Calculated properties

Crystal & Space group & Case & Theory & Remark & Result & measured \\
\hline
Gd1 N2 Y1 & P4/mmm & - & MACE-MPA-0 (machine-learned potential) & - & atomic volume 15.2 Å3/atom & - \\
Al3 As3 Ga3 P2 Sb1 & Cm & - & PET-MAD-S 1.6 (machine-learned potential) & - & longitudinal sound velocity vl (polycrystalline) 5.384 km s⁻¹; shear sound speed (polycrystalline) 3.109 km s⁻¹; elastic Debye temperature θD 361.5 K & - \\
Hf2 N3 Ti1 & P-3m1 & V_Ti[0], 48-site supercell & LAK & - & density of states N(E) averaged over approximately EF ± 0.4 eV 0.312 states/eV per atom & - \\
Hf1 N3 Zr2 & I4/mmm & (001) surface plane, 13.7 Å thick film & WC & - & density of states N(E) averaged over approximately EF ± 0.2 eV 0.328 states/eV per atom & - \\
Mo1 Se1 Te3 W1 & P3m1 & Se_W[0], 24-site supercell & LDA & - & computed E_gap (HOMO-LUMO) 0.000 eV & - \\
MnS2 & Pa-3 & - & PBE & - & density of states N(E) averaged over approximately EF ± 0.4 eV 0.431 states/eV per atom; DOS spin polarization near EF -93.66 %; maximum local spin moment 1.253 Bohr magnetons & MnS2 (pyrite, Pa-3): ordered moment = 5 μB (for Mn) \\
TaMoSe4 & Cm & sheet, 2 layers & PBE+D3(BJ) & - & density of states N(E) averaged over approximately EF ± 0.2 eV 0.587 states/eV per atom & - \\
In6Se5S & Cm & sheet, 1 layer & PBE0@PBE & doubtful & ionization potential 6.88 eV & - \\
Al1 Ga3 In4 N8 & Cm & V_Ga[0] (site 3 of 3), 32-site supercell & LDA & doubtful: the moment doesn't fit the electron count, so bands are partly filled on this k-mesh & net spin magnetic moment per cell 2.82 Bohr magnetons; maximum local spin moment 0.713 Bohr magnetons & - \\
Al6 As3 N1 P2 & P31m & - & LDA & - & E_f -0.64 eV per atom & - \\
calcium carbide-II & - & (010) surface plane, 6.1 Å thick film & HSE06@PBE & - & computed smallest direct gap 3.217 eV & - \\
θ-Al2Cu & - & (101) surface plane, 7.6 Å thick film & WC & doubtful: it includes the strain energy of another functional's geometry & surface energy σ 1.27 J/m² & - \\
Na1 Sb1 Te2 & P3m1 & (11-20) surface plane, 15.6 Å thick film & PBEsol & doubtful: the cells may differ in a second way, such as a distortion that only some of them made, so their differences needn't come from the stated change & ionization potential 5.13 eV & - \\
gamma-silver iodide & - & - & PBEsol & - & max. Γ phonon freq. (computed cell) 122.2 cm^-1 & - \\
Co5 Cu1 & Cm & - & PBE & - & atomic volume 11.0 Å3/atom & - \\
Al4 As1 P1 Sb2 & P1 & V_Sb[0] (site 2 of 2), 32-site supercell & WC & - & computed E_gap (HOMO-LUMO) 0.000 eV & - \\
CuPt-ordered In2AsSb & R3m & - & PBE & - & unit-cell edge length a 4.538 angstrom; unit cell dimension c 22.24 angstrom; crystal density 5.355 g/cm^3; mean nearest-neighbour distance 2.731 angstrom; shortest interatomic distance d_min 2.679 angstrom & - \\
Co1 Mn2 Ni1 & Pmmm & - & LDA & - & atomic volume 9.9 Å3/atom & - \\
Cu3 Fe1 & P4/mmm & (110) surface plane, 7.2 Å thick film & PBE & - & density of states N(E) averaged over approximately EF ± 0.2 eV 0.626 states/eV per atom; DOS spin polarization near EF -54.57 %; maximum local spin moment 2.905 Bohr magnetons & - \\
Pd1 Zn1 & - & slab cut parallel to the (101) plane, t ≈ 9 Å, outermost Zn atoms replaced with Mg & r2SCAN & - & vacuum work function 4.16 eV & - \\
Al4 N5 Y1 & C2/m & (100) surface plane, 8.7 Å thick film & PBEsol & - & surface energy σ 2.50 J/m² & - \\
Ni1 O6 Ti1 Y2 & P2_1/c & - & SevenNet-0 (machine-learned potential) & - & shear sound speed (polycrystalline) 3.505 km s⁻¹; elastic Debye temperature θD 517.1 K & - \\
C2 Te1 Zn5 & P31m & V_Zn[0] (site 2 of 2), biaxially strained by -2% in the (0001) plane (ordered-cell indices), supercell of 24 atoms, chemical potentials of the pure elements & LAK & doubtful: it includes the strain energy of another functional's geometry & formation energy 2.06 eV & - \\
Hf2 Se4 Te2 Zr1 & C2/m & freestanding sheet, N = 2 layers & PBE+D3(BJ) & - & cleaving energy 0.46 J/m² & - \\
BeSnAs2 & R3m & Al substituting for Sn, 1 in 7 & PBE & - & substitutional energy -0.51 eV & - \\
O6 Sn5 Zn1 & Pm & - & SevenNet-l3i5+D3(BJ) (machine-learned potential) & - & E_f -1.30 eV per atom & - \\
3C-silicon carbide & - & (110) surface plane, 9.3 Å thick hydrogen-passivated film & LDA & - & computed smallest direct gap 1.956 eV & bulk SiC (3C, F-43m): smallest direct gap = 6.0 eV (298 K) \\
Pt1 Si2 Ti1 & Pmn2_1 & (100) surface plane, 4.0 Å thick film & LDA & - & computed band-gap energy 0.00 eV & - \\
Bi1 Co2 Cu1 O4 & P-1 & Pd_Cu, 1 of 4 replaced & PBE & doubtful: it includes the strain energy of another functional's geometry & substitutional energy -0.44 eV & - \\
SnGeO4 & I41md & (110) surface, 9.4 Å film & PBE & - & mean nearest-neighbour distance 1.915 angstrom; film thickness t from the outermost nuclear positions 9.089 angstrom; shortest interatomic distance d_min 1.835 angstrom & - \\
N5 Sc4 Y1 & I4/m & (001) surface plane, 6.8 Å thick film & r2SCAN & - & surface energy σ 1.25 J/m² & - \\
Ga3Al2As5 & Cm & - & PBE & - & unit-cell edge length a 7.044 angstrom; lattice parameter b 20.35 angstrom; unit cell dimension c 4.069 angstrom & - \\